Crystal  Case  Functional  Remark  Result
interstitial O in amorphous In-Ga-Zn oxide (In:Ga:Zn = 5:1:6)  Fermi level at the conduction band minimum, against ½O2  HSE06 (relaxed in HSE06)  a learned potential made the glass; not checked against measurements, and a related check on crystals missed  formation energy spread (1σ) over sites at charge 0 0.29 eV; formation energy spread (1σ) over sites at charge -1 0.27 eV; formation energy spread (1σ) over sites at charge -2 0.33 eV
substitutional hydrogen on an oxygen site, H_O, in amorphous indium gallium zinc oxide (In:Ga:Zn = 1:3:6)  Fermi level at E_c, μ referenced to ½E[O2] and ½E[H2]  DD-PBE0  a learned potential made the glass; not checked against measurements  formation energy spread (1σ) over sites at charge +1 0.36 eV
hydrogen interstitial (H_i) in a-In-Ga-Zn-O with In:Ga:Zn = 2:2:1  E_F at the CBM, referenced to ½H2  r2SCAN meta-GGA  a learned potential made the glass; not checked against measurements; some of its traps are shallow in r2SCAN, and may ionise in a larger cell  formation energy spread (1σ) over sites at charge -1 0.48 eV
fluorine interstitial (F_i) in a-In-Ga-Zn-O with In:Ga:Zn = 1:1:2  E_F at the CBM, referenced to ½F2  DD-PBE0  a learned potential made the glass; not checked against measurements  formation energy spread (1σ) over sites at charge -1 0.35 eV
substitutional hydrogen on an oxygen site, H_O, in amorphous indium gallium zinc oxide (In:Ga:Zn = 1:1:4)  Fermi level at E_c, μ referenced to ½E[O2] and ½E[H2]  r2SCAN meta-GGA  a learned potential made the glass; not checked against measurements  formation energy spread (1σ) over sites at charge +1 0.33 eV
substitutional hydrogen on an oxygen site, H_O, in amorphous indium gallium zinc oxide (In:Ga:Zn = 4:2:3)  Fermi level at E_c, μ referenced to ½E[O2] and ½E[H2]  DD-PBE0  a learned potential made the glass; not checked against measurements  formation energy spread (1σ) over sites at charge +1 0.30 eV
interstitial H in amorphous In-Ga oxide (In:Ga = 1:5)  Fermi level at the conduction band minimum, against ½H2  HSE06 hybrid DFT  a learned potential made the glass; not checked against measurements; some of its traps are shallow in r2SCAN, and may ionise in a larger cell  formation energy spread (1σ) over sites at charge -1 0.36 eV
interstitial H in amorphous InGaZnO4 (cooled at 3 K/ps)  Fermi level at the conduction band minimum, against ½H2  HISS  a learned potential made the glass; not checked against measurements; some of its traps are shallow in r2SCAN, and may ionise in a larger cell  formation energy spread (1σ) over sites at charge -1 0.32 eV
fluorine substituting for oxygen in amorphous indium zinc oxide with In:Zn = 5:1  Fermi level at E_c, μ referenced to ½E[F2] and ½E[O2]  HSE06 hybrid DFT  a learned potential made the glass; not checked against measurements; some sites trap no further electrons  formation energy spread (1σ) over sites at charge +1 0.24 eV
substitutional hydrogen on an oxygen site, H_O, in amorphous indium gallium zinc oxide (In:Ga:Zn = 2:1:2)  Fermi level at E_c, μ referenced to ½E[O2] and ½E[H2]  HISS  a learned potential made the glass; not checked against measurements  formation energy spread (1σ) over sites at charge +1 0.40 eV
hydrogen interstitial (H_i) in a-In-Ga-Zn-O with In:Ga:Zn = 1:3:2  E_F at the CBM, referenced to ½H2  HISS  a learned potential made the glass; not checked against measurements; some of its traps are shallow in r2SCAN, and may ionise in a larger cell  formation energy spread (1σ) over sites at charge -1 0.31 eV
oxygen interstitial (O_i) in a-In-Ga-Zn-O with In:Ga:Zn = 1:4:1  E_F at the CBM, referenced to ½O2  DD-PBE0  a learned potential made the glass; not checked against measurements, and a related check on crystals missed  formation energy spread (1σ) over sites at charge 0 0.33 eV; formation energy spread (1σ) over sites at charge -2 0.46 eV
two H trapped at one O vacancy in amorphous Ga2O3  Fermi level at E_c, μ referenced to ½E[O2] and ½E[H2]  HSE06 (relaxed in HSE06)  a learned potential made the glass; not checked against measurements  formation energy spread (1σ) over sites at charge +2 0.24 eV; formation energy spread (1σ) over sites at charge 0 0.26 eV
substitutional hydrogen on an oxygen site, H_O, in amorphous indium gallium zinc oxide (In:Ga:Zn = 10:1:1)  Fermi level at E_c, μ referenced to ½E[O2] and ½E[H2]  HISS  a learned potential made the glass; not checked against measurements; some of its traps are shallow in r2SCAN, and may ionise in a larger cell  formation energy spread (1σ) over sites at charge -1 0.84 eV
an O vacancy in amorphous Ga-Zn oxide (Ga:Zn = 5:1)  Fermi level at the conduction band minimum, against ½O2  r2SCAN meta-GGA  a learned potential made the glass; not checked against measurements  formation energy spread (1σ) over sites at charge +2 0.47 eV; formation energy spread (1σ) over sites at charge 0 0.38 eV
Cl on O's site in amorphous In-Ga oxide (In:Ga = 1:2)  Fermi level at the conduction band minimum, against ½Cl2 and ½O2  HSE06 (relaxed in HSE06)  a learned potential made the glass; not checked against measurements; some of its traps are shallow in r2SCAN, and may ionise in a larger cell  formation energy spread (1σ) over sites at charge -1 0.62 eV
missing oxygen atom in amorphous In-Ga oxide with an In-to-Ga atomic ratio of 2:1  E_F at the CBM, referenced to ½O2  HISS  a learned potential made the glass; not checked against measurements; some of its traps are shallow in r2SCAN, and may ionise in a larger cell  formation energy spread (1σ) over sites at charge 0 0.51 eV
Cl_O defect in a-In-Ga-Zn-O with a cation ratio of In:Ga:Zn = 3:1:1  Fermi level at E_c, μ referenced to ½E[Cl2] and ½E[O2]  HISS  a learned potential made the glass; not checked against measurements; the sites that gave a value needn't be typical; some sites trap no further electrons; some of its traps are shallow in r2SCAN, and may ionise in a larger cell  formation energy spread (1σ) over sites at charge -1 1 eV
N_O defect in a-In-Ga-Zn-O with a cation ratio of In:Ga:Zn = 3:1:2  Fermi level at E_c, μ referenced to ½E[N2] and ½E[O2]  HISS  a learned potential made the glass; not checked against measurements, and a related check on crystals missed; a single hole may be bound too weakly  formation energy spread (1σ) over sites at charge 0 0.15 eV
nitrogen substituting for oxygen in amorphous indium zinc oxide with In:Zn = 1:1  Fermi level at E_c, μ referenced to ½E[N2] and ½E[O2]  r2SCAN meta-GGA  a learned potential made the glass; not checked against measurements, and a related check on crystals missed  formation energy spread (1σ) over sites at charge +1 0.36 eV; formation energy spread (1σ) over sites at charge -1 0.17 eV
oxygen interstitial (O_i) in a-In-Ga-Zn-O with In:Ga:Zn = 3:2:1  E_F at the CBM, referenced to ½O2  HSE06 (relaxed in HSE06)  a learned potential made the glass; not checked against measurements, and a related check on crystals missed  formation energy spread (1σ) over sites at charge 0 0.22 eV; formation energy spread (1σ) over sites at charge -1 0.19 eV; formation energy spread (1σ) over sites at charge -2 0.20 eV
an O vacancy holding two H in amorphous In-Ga oxide (In:Ga = 3:1)  Fermi level at the conduction band minimum, against ½O2 and ½H2  HISS  a learned potential made the glass; not checked against measurements  formation energy spread (1σ) over sites at charge +2 0.54 eV; formation energy spread (1σ) over sites at charge 0 0.29 eV
amorphous In2O3 with an O vacancy  E_F at the CBM, referenced to ½O2  HSE06 hybrid DFT  a learned potential made the glass; not checked against measurements  formation energy spread (1σ) over sites at charge +2 0.63 eV
chlorine substituting for oxygen in amorphous indium gallium oxide with In:Ga = 1:1  Fermi level at E_c, μ referenced to ½E[Cl2] and ½E[O2]  DD-PBE0  a learned potential made the glass; not checked against measurements; some of its traps are shallow in r2SCAN, and may ionise in a larger cell  formation energy spread (1σ) over sites at charge -1 0.56 eV
fluorine interstitial (F_i) in a-In-Ga-Zn-O with In:Ga:Zn = 5:1:3  E_F at the CBM, referenced to ½F2  r2SCAN meta-GGA  a learned potential made the glass; not checked against measurements  formation energy spread (1σ) over sites at charge -1 0.30 eV
an O vacancy holding one H in amorphous In-Zn oxide (In:Zn = 1:3)  Fermi level at the conduction band minimum, against ½O2 and ½H2  r2SCAN meta-GGA  a learned potential made the glass; not checked against measurements; some of its traps are shallow in r2SCAN, and may ionise in a larger cell  formation energy spread (1σ) over sites at charge -1 0.40 eV
oxygen interstitial (O_i) in a-In-Ga-Zn-O with In:Ga:Zn = 2:1:3  E_F at the CBM, referenced to ½O2  HISS  a learned potential made the glass; not checked against measurements, and a related check on crystals missed  formation energy spread (1σ) over sites at charge 0 0.26 eV; formation energy spread (1σ) over sites at charge -2 0.45 eV
N_O defect in a-In-Ga-Zn-O with a cation ratio of In:Ga:Zn = 2:1:1  Fermi level at E_c, μ referenced to ½E[N2] and ½E[O2]  r2SCAN meta-GGA  a learned potential made the glass; not checked against measurements, and a related check on crystals missed; a single hole may be bound too weakly  formation energy spread (1σ) over sites at charge 0 0.18 eV
N_O defect in a-In-Ga-Zn-O with a cation ratio of In:Ga:Zn = 2:3:1  Fermi level at E_c, μ referenced to ½E[N2] and ½E[O2]  HSE06 hybrid DFT  a learned potential made the glass; not checked against measurements, and a related check on crystals missed  formation energy spread (1σ) over sites at charge +1 0.46 eV; formation energy spread (1σ) over sites at charge -1 0.16 eV
an O vacancy holding one H in amorphous In-Zn oxide (In:Zn = 1:2)  Fermi level at the conduction band minimum, against ½O2 and ½H2  HSE06 (relaxed in HSE06)  a learned potential made the glass; not checked against measurements  formation energy spread (1σ) over sites at charge +1 0.27 eV
substitutional H on an O site in amorphous gallium zinc oxide (Ga/Zn = 1/1)  Fermi level at E_c, μ referenced to ½E[O2] and ½E[H2]  DD-PBE0  a learned potential made the glass; not checked against measurements  formation energy spread (1σ) over sites at charge +1 0.39 eV
oxygen interstitial (O_i) in amorphous Ga-Zn oxide with Ga:Zn = 1:5  E_F at the CBM, referenced to ½O2  HSE06 (relaxed in HSE06)  a learned potential made the glass; not checked against measurements, and a related check on crystals missed  formation energy spread (1σ) over sites at charge 0 0.14 eV; formation energy spread (1σ) over sites at charge -1 0.28 eV; formation energy spread (1σ) over sites at charge -2 0.20 eV